formula & space group & system & theory & remark & result \\
\hline
alpha-trimagnesium diantimonide & - & neutral Sb vacancy (VSb), Mg-rich chemical potentials, 45 atoms per supercell, biaxial ε$_∥$ = -1.5% in (0001) & LAK & doubtful: it includes the strain energy of another functional's geometry & formation energy 1.31 eV \\
ordered Si$_{0.75}$Ge$_{0.25}$O$_2$ & #1 & - & PBEsol & - & calculated widest gap near the Fermi level 4.928 eV; calculated gap between filled and empty levels 4.928 eV \\